When the gas-phase ligand exchange Rh(acac)(cod) + Al(CH3)2Cl → Rh(cod)Cl + Al(acac)(CH3)2 (acac: acetylacetonate, cod: 1,5-cyclooctadiene) is calculated with ωB97X-D3(BJ), the Rh-O distance (reacting bond in the first reactant) is 2.05 Å, the Rh-O Mayer bond order (reacting bond in the first reactant) is 0.70, the Hirshfeld charge on the Rh in the first reactant is 0.34 e, the Al-Cl distance (reacting bond in the second reactant) is 2.11 Å, the Al-Cl Mayer bond order (reacting bond in the second reactant) is 1.14 and the Hirshfeld charge on the Al in the second reactant is 0.58 e. When the tellurium-vacancy pair (Te_As–V_As) in zinc-blende GaAs (space group No. 216) (overall spin moment 0 μB when the defect charge is +2, 1 μB when it is +1) is calculated with DD-r2SCAN (remark: one charge is never the lowest (negative U); one vibration describes it poorly; such barriers missed their lab check, and real ones can be far lower), the Marcus capture barrier (electron capture at charge +2) is 0.04 eV, the classical capture barrier from the configuration-coordinate curves (hole capture at charge +1) is 0.03 eV and the Marcus capture barrier (hole capture at charge +1) is 0.01 eV. We ran HISS + one-dimensional multiphonon theory with HSE06 coupling on a germanium-for-aluminum substitution (Ge_Al) in α-Al₂O₃ (overall spin moment 0 μB when the defect charge is +1, 1 μB when it is 0) (remark: one charge is never the lowest (negative U); from an extrapolated curve; near or past the s-wave limit, so it only shows fast capture; such values missed their lab check badly, and real capture can be far faster) and found that its direct multiphonon capture cross-section at 300 K (electron capture at charge +1) is 8.3e-13 cm². When an iron-for-silicon substitution (Fe_Si) in zinc-blende Si₀.₅Ge₀.₅ (an ordered alloy, charge 0, spin 2, about C3v symmetry, nucleus: Si with 4 Ge at 2.40 to 2.42 Å, 3.92 Å from the atom with the most spin, mean of 3 alike) is calculated with hybrid DFT (HSE06) (remark: the isotropic part lacks core polarization), the principal ²⁹Si hyperfine value (smallest in size) is -3.75 MHz, the principal ²⁹Si hyperfine value (middle in size) is -4.21 MHz and the principal ²⁹Si hyperfine value (largest in size) is -5.96 MHz. We ran HSE06 on r2SCAN geometries on an O atom (bonded to 3 Ga; 3.08 Å from the defect) at interstitial H (charge -1; as H on metal; nearest metals Ga at 1.6 Å, Zn at 1.9 Å, Ga at 3.0 Å, Ga at 3.3 Å and Ga at 3.6 Å) in amorphous Ga-Zn oxide (Ga:Zn = 2:1) (remark: such values missed their lab check; a learned potential made the glass; usually not the lowest form at this charge; includes a lasting rearrangement of the glass) and found that its quadrupole coupling C_Q of ¹⁷O is 6.98 MHz. When V_Ga near the interface of SiO₂ on the polar faces of Al₀.₂₅Ga₀.₇₅N (5.8 Å from interface 1 toward the Al₀.₂₅Ga₀.₇₅N bulk, metal-polar (0001) Al₀.₂₅Ga₀.₇₅N/SiO₂ boundary, bonds to 4 N) is calculated with hybrid DFT (HSE06) (remark: one site in one model; a metastable level; a broken-symmetry spin state; this method missed its lab check), the vertical level above valence band of Al0.25Ga0.75N (charge +1 to 0) is 1.32 eV, the relaxation energy after the vertical transition (charge +1 to 0) is 0.43 eV, the vertical level above valence band of Al0.25Ga0.75N (charge 0 to +1) is 0.29 eV, the relaxation energy after the vertical transition (charge 0 to +1) is 0.60 eV and the mass-weighted displacement ΔQ between the charge states (+1/0) is 1.8 amu^½ Å. We ran PBE0-D3(BJ)//ωB97X-D3(BJ) on the gas-phase oxygen transfer Rh(acac) + N2O → RhO(acac) + N2 (acac: acetylacetonate) (remark: the same calculation in ωB97M-V missed its lab check on activation energies; a ground state's spin is unsure; a lower saddle may exist; a far lower saddle may exist) and found that its activation enthalpy at 298 K (from separated reactants, triplet path) is 0.3 kJ/mol. When AlH(CH3)Cl adsorbed on Al/Ru-terminated RuAl(110) is calculated with detailed balance with unit sticking on rev-vdW-DF2 (remark: this method missed its lab check on binding energies), the log10 of the desorption rate constant in s⁻¹ (200 °C) is -13.2, the log10 of the desorption rate constant in s⁻¹ (300 °C) is -7.9 and the log10 of the desorption rate constant in s⁻¹ (400 °C) is -4.3. We ran hybrid DFT (HSE06) on the aluminum-indium pair (Al_Hf–In_Hf) in monoclinic HfO₂ (space group No. 14) (defect charge -1, electron spin 1/2, point symmetry ~C1) (remark: this charge is never the stable one) and found that its net spin on all the Al atoms is -0.01 electrons, its net spin on all the Hf atoms is -0.02 electrons, its net spin on all the In atoms is 0.01 electrons and its net spin on all the O atoms is 1.02 electrons. We ran rev-vdW-DF2 on an ordered monolayer of the phosphonic acid C6H2F5O3P (R-PO(OH)2 → RPO3H* + ½ H2, R = pentafluorophenyl) on bare Cu(100) (2.63 molecules per nm², 1 per cell) (remark: this kind of calculation missed its lab check; such tilts were far too large) and found that its tilt of the tails from the surface normal is 16 degrees. We ran PBE0-D3(BJ)/SMD//B3LYP-D4 on the Si-N bond-breaking reaction in wet etching of silicon nitride by aqueous F⁻ (cluster model SiF₃-NHSi(OH)₃) (extra explicit waters: 3, etchant: 1 M, mechanism: associative) (remark: this method missed its lab check) and found that its Gibbs energy of the third intermediate relative to the separated reactants (adduct, 25 °C) is -51.5 kJ/mol, its Gibbs energy of the fourth transition state relative to the separated reactants (Si-N breaks, 25 °C) is -35.4 kJ/mol and its Gibbs energy of the product complex relative to the separated reactants (25 °C) is -53.9 kJ/mol. When Si substituting for Mo at the coincidence interface of tetragonal MoSi2(110) with Ru(0001) (one antisite atom per 1.24 nm², matched at 7:19 surface cells, rotated by 4.2°, Ru strained by 1.6% and 1.3%) is calculated with RPBE (remark: the same calculation in r2SCAN missed its lab check; an idealized interface, with no sites tried inside the Ru; a lower structure may exist; a lower, rearranged form isn't counted; the conductor would break within itself first), the Rice-Wang change in the work of separation per antisite atom (negative if embrittling) (antisite atom on the Ru fracture surface) is -1.34 eV. When gaseous TaO(OH)(OtBu)2 (name: bis(tert-butoxo)(hydroxo)oxotantalum) is calculated with PBE0-D3(BJ)//ωB97X-D3(BJ) (remark: not checked against measurements), the vertical ionization energy is 9.49 eV and the adiabatic ionization energy is 9.03 eV. We ran ωB97X-D3(BJ) on gaseous ScCp2(SH)⁻ (doublet, anion of: bis(cyclopentadienyl)(sulfanyl)scandium) and found that its shortest Sc-C distance (center to ligand) is 2.474 Å, its longest Sc-C distance (center to ligand) is 2.533 Å, its Sc-S distance is 2.557 Å, its Cp-Sc-Cp angle is 136 degrees, its smallest Cp-Sc-S angle is 110 degrees and its largest Cp-Sc-S angle is 114 degrees. We ran DD-PBE0 on HSE06 geometries on Cd on Ga's site next to interstitial H in zinc-blende GaP (space group F-43m) (charge -1, spin 1/2, about C3v symmetry, nucleus: Ga with 4 P at 2.35 to 2.37 Å and 1 H at 2.57 Å, 2.57 Å from the atom with the most spin, mean of 3 alike) (remark: this charge is never the stable one; the isotropic part lacks core polarization) and found that its isotropic ⁶⁹Ga hyperfine coupling a is 465 MHz and its axial ⁶⁹Ga hyperfine coupling b (A∥ = a + 2b) is 8.90 MHz. When a molybdenum-for-gallium substitution (Mo_Ga) in monoclinic Ga₂O₃ (charge +2, spin 1/2, on the Ga site with 6 O at a mean 2.00 Å, about Cs symmetry, nucleus: O with 1 Mo at 1.91 Å and 2 Ga at 1.93 Å, 1.91 Å from the atom with the most spin) is calculated with hybrid DFT (HSE06), the isotropic ¹⁷O hyperfine coupling a is 3.38 MHz, the axial ¹⁷O hyperfine coupling b (A∥ = a + 2b) is 1.98 MHz, the quadrupole coupling eQVzz/h of ¹⁷O is 3.81 MHz, the field-gradient asymmetry η is 0.14, the net spin on the atom (in its Voronoi cell) is -0.012 electrons and the net s spin on the atom (in its PAW sphere) is -0.001 electrons. We ran ωB97M-V/SMD//B3LYP-D4 with 12 explicit outer waters on the aqueous equilibrium [Ti(H2O)6]³⁺ + C4H4O6²⁻ ⇌ [Ti(C4H4O6)(H2O)4]⁺ + 2 H2O (ligand, in any protonation state: L-tartrate) (remark: this method missed its lab check; the method's mean absolute error on like measurements is 2.5 log units) and found that its log10 of the binding constant at 25 °C is 7.9 and its standard Gibbs energy of reaction at 25 °C is -45.2 kJ/mol. When an O atom (of a hydroxyl; neighbours Zn at 1.94 Å (which has 4 O), Zn at 2.11 Å (4 O); H at 0.974 Å; 0.97 Å from the defect) at interstitial H (charge -1; as a hydroxyl; nearest metals Zn at 2.4 Å, Ga at 2.6 Å, Zn at 2.6 Å, Ga at 2.6 Å and Zn at 3.0 Å) in amorphous Ga-Zn oxide (Ga:Zn = 1:2) is calculated with HSE06 on r2SCAN geometries (remark: such values missed their lab check; a learned potential made the glass; metals trap two of the electrons, and in HSE06 such forms are almost never as stable as charge +1; the sign means little, as η is near 1), the quadrupole coupling C_Q of ¹⁷O is 5.65 MHz and the field-gradient asymmetry η is 0.91. We ran HISS on the sulfur-carbon pair (S_C–Cᵢ) in 4H-SiC (space group No. 186) (at the h site of C, total magnetic moment 1 μ_B for q = +1 and 0 μ_B for q = 0, metastable configuration for q = 0) (remark: other motions may carry the capture; such barriers missed their lab check, and real ones can be far lower) and found that its Marcus capture barrier (electron capture at charge +1) is 0.41 eV. We ran DD-r2SCAN on Ge on Y's site next to interstitial O in cubic Y2O3 (space group Ia-3) (in its lowest form at each charge) (remark: not checked against measurements) and found that its transition level above valence band (+2/+1) is 1.42 eV, its pressure coefficient of the transition level's height above the valence band (+2/+1) is -16 meV/GPa and its pressure coefficient of the transition level's depth below the conduction band (+2/+1) is 45 meV/GPa. When the reaction Al(C2H5)2(Cp)* → Al(C2H5)2* + (Cp)* on Al/Ni-terminated NiAl(110) is calculated with r2SCAN+rVV10//rev-vdW-DF2 (remark: the same calculation in rev-vdW-DF2 missed its lab check; an adsorbate's ring lies on the surface, and has nearly left its metal; no saddle was found on the path), the energy of the proposed path's top above the adsorbed reactant is 0.20 eV. We ran hybrid DFT (HSE06) on interstitial H (charge 0; as H on metal; nearest metals Zn at 1.8 Å, Zn at 2.3 Å, In at 3.2 Å, Ga at 3.2 Å and In at 3.3 Å) in InGaZnO₄ in the amorphous phase (remark: not checked against measurements; a learned potential made the glass; the structure isn't a minimum in HSE06) and found that its energy relative to the mean of the two neighbouring charge states (positive if this form is never stable, counting only the hydride at -1) is 1.97 eV. We ran DFT-PBEsol on adsorbed atomic Cl on the (111) surface of Co (space group Fm-3m) (unreconstructed, with the B step (close-packed, with a triangular microfacet), on the vicinal (332) surface with terraces 11.3 Å wide, one Cl per 7.3 Å of step, with Cl in the terrace's middle, in an fcc hollow, bonded to 3 Co of the terrace) and found that its height above the unrelaxed terrace is 1.77 Å and its shortest Cl-Co distance is 2.27 Å. When an O atom (in Cl2MoO2; bonded to Mo) of reacted MoO2Cl2 (turned into BrCl2MoO2 (with Br from the slab, on Si)) on dimerized Si(100) (2×1) with a monolayer of Br, one on each dimer atom (θ = 0.85 nm⁻²) is calculated with r2SCAN ΔSCF on r2SCAN+rVV10 geometries (remark: not checked against measurements; other products may be lower; less sure, as electrons probably drifted into a level that the hole pulls down), the core-level O 1s binding-energy shift (relative to O bonded to Mo in gaseous MoO2Cl2) is -1.88 eV and the final-state (screening) part of the O 1s shift (relative to O bonded to Mo in gaseous MoO2Cl2) is -2.52 eV. We ran PW6B95-D3(BJ)//ωB97X-D3(BJ) on the gas-phase abstraction Nb((CH3)3CN)(N(CH3)2)3 + OH → Nb(CH3C(CH2)(CH3)N)(N(CH3)2)3 + H2O (remark: the same calculation in ωB97M-V missed its lab check on activation energies) and found that its activation enthalpy at 298 K (from separated reactants, doublet path) is -18.2 kJ/mol. When a surface Ir atom (bonded to 9 Ir, and to O of the adsorbate; 0.1 Å above the adsorbate-free surface's top heavy atom; one of 3 alike) beside the adsorbed product of the step OH* → O* + H* (earlier: OH is adsorbed alone) on bare Ir(111) (coverage 0.98 per nm²) is calculated with r2SCAN+rVV10 (remark: the product may have lower forms), the shortest bond length Ir-Ir is 2.68 Å, the longest bond length Ir-Ir is 2.77 Å and the bond length Ir-O (to the adsorbate) is 2.04 Å. When SiCl₃* on Si-terminated PtSi(011) (b < a < c) at a preadsorbed Pt coverage of 10.1 nm⁻² (1.58 nm² surface supercell) is calculated with rev-vdW-DF2 (remark: this method missed its lab check on clean surfaces; an adsorbed state may be short-lived), the formation energy (against HCl(g), SiH4(g) and H2(g)) is -4.54 eV and the change in adsorption energy from the clean surface (positive if weaker) is -1.05 eV. When a cerium-for-gallium substitution (Ce_Ga) in CuAu-ordered Ga₀.₅Al₀.₅As (space group No. 115) (ordered alloy) is calculated with DD-RSH-CAM (remark: not checked against measurements), the only stable charge is 0.00 e. When an O atom (bonded to 3 In; 3.77 Å from the defect) at an O vacancy (charge 0; the missing O was bonded to 3 In and 1 Ga; nearest metals In at 1.7 Å, In at 2.0 Å, Ga at 2.4 Å, In at 2.7 Å and In at 3.6 Å) in amorphous In-Ga oxide (In:Ga = 3:1) is calculated with DFT (r2SCAN) (remark: such values missed their lab check; a learned potential made the glass), the quadrupole coupling C_Q of ¹⁷O is 4.66 MHz and the field-gradient asymmetry η is 0.61. We ran r2SCAN on HSE06 geometries on the boron-fluorine pair (B_Si–F_O) in hafnon (HfSiO₄) (charge +1, spin 1/2, about Cs symmetry, nucleus: O with 1 Si at 1.63 Å and 2 Hf at 2.09 to 2.34 Å, 2.85 Å from the atom with the most spin, mean of 2 alike) and found that its net spin on the atom (in its Voronoi cell) is 0.027 electrons. We ran harmonic transition-state theory on r2SCAN+rVV10//rev-vdW-DF2 on the reaction SiH3CH3* → CH3* + SiH3* on Si-terminated TaSi2(10-12) precovered with 7.9 CH3 per nm² (1.53 nm² cell) (remark: the same calculation in rev-vdW-DF2 missed its lab check on clean surfaces' barriers; the surface itself rearranges; the layer rearranges into a lower form than its reference; an adsorbed state may be short-lived; the layer has a lower arrangement that the search missed; the barrier may be too high, as the path starts above the reactants' lowest state; counts from the reactant's rearranged layer; the top may be too high, as its layer is in a higher form than the reactant's; further bonds break past the saddle) and found that its log10 of the forward rate constant in s⁻¹ (200 °C) is -12.4, its log10 of the forward rate constant in s⁻¹ (300 °C) is -8.1 and its log10 of the forward rate constant in s⁻¹ (400 °C) is -5.0. We ran HSE06 on r2SCAN geometries on an O atom (bonded to 2 Ga and 1 Zn at 1.83 to 1.90 Å) in amorphous 1:2:1 indium-gallium-zinc oxide (quenched, defect-free, sample ID 7) (remark: such values missed their lab check; a learned potential made the glass) and found that its quadrupole coupling C_Q of ¹⁷O is 5.98 MHz.